First-principles data

Crystal; Symmetry; System; Method; Remark; Decrease in the lattice contribution to the thermal conductivity at 300 K [%]; 300 K thermal resistivity rise due to defects [m K/kW]
bixbyite In2O3; Ia-3; Fe on In's site, S6-symmetric In site, charge +2, 3 unpaired electrons, no free-carrier scattering, 1e20 defects/cm³; HSE06 (partly with r2SCAN force constants) + T-matrix and Boltzmann transport; "the same calculation in r2SCAN missed its lab check on dopants that give free carriers; the defect's scattering is probably a little low; leaves out scattering by the defect's spin or reorientation; the change in the bonds probably reaches beyond the atoms calculated"; 10; 8.9
GaP; -; titanium incorporated on the gallium sublattice, 1E20 defects/cc, defect charge +1, free-carrier scattering off; PBEsol (partly with r2SCAN force constants) + T-matrix and Boltzmann transport; "the same calculation in r2SCAN missed its lab check on dopants that give free carriers; the defect's scattering is probably a little low; from a small supercell, whose images affect the defect strongly"; 57; 14
3C-SiC; F-43m; iron incorporated on the carbon sublattice, Q = +2 e, N_unpaired = 2, Fe shifted off the lattice site (quasi-interstitial with adjacent vacancy), free-carrier scattering omitted, N_defect = 1 x 10^20 cm^-3; PBEsol (partly with r2SCAN force constants) + T-matrix and Boltzmann transport; "the same calculation in r2SCAN missed its lab check on dopants that give free carriers; the defect's scattering is probably a little low; leaves out scattering by the defect's spin or reorientation; may not be converged in the phonon mesh; from a small supercell, whose images affect the defect strongly; rough, as it relaxed to another structure than r2SCAN's; that move may be an artifact of one k-point; rough, as its distortion may be an artifact of one k-point; sensitive to a small gap between the defect's levels"; 69; 4.7
GaN; -; erbium incorporated on the gallium sublattice, defect charge q = 0, n_def = 1 × 10^20 cm^-3, orientation-averaged; HSE06 (partly with r2SCAN force constants) + T-matrix and Boltzmann transport; "the same calculation in r2SCAN missed its lab check; from a small supercell, whose images affect the defect strongly"; 58; 5.8
beta-Ga2O3; C2/m; Au on Ga's site, octahedral Ga site, charge +2, no free-carrier scattering, 1e20 defects/cm³, averaged over directions; PBEsol (partly with r2SCAN force constants) + T-matrix and Boltzmann transport; "the same calculation in r2SCAN missed its lab check on dopants that give free carriers; the defect's scattering is probably a little low; probably a little high, from the phonon mesh"; 16; 11
C; Fd-3m; cobalt interstitial defect, 1E20 defects/cc, defect charge -1, free-carrier scattering off; r2SCAN + T-matrix and Boltzmann transport; this method missed its lab check on dopants that give free carriers; 83; 2.1
c-BN; -; aluminum incorporated on the boron sublattice, neutral charge state, defect density 1×10²⁰ cm⁻³; HSE06 (partly with r2SCAN force constants) + T-matrix and Boltzmann transport; the same calculation in r2SCAN missed its lab check; 47; 0.98
alpha-Al2O3; R-3c; hydrogen interstitial defect, q = +1, defect density 1×10²⁰ cm⁻³, without phonon-carrier scattering, orientational average; HSE06 (partly with r2SCAN force constants) + T-matrix and Boltzmann transport; "the same calculation in r2SCAN missed its lab check on dopants that give free carriers; the defect's scattering is probably a little low"; 7.7; 2.2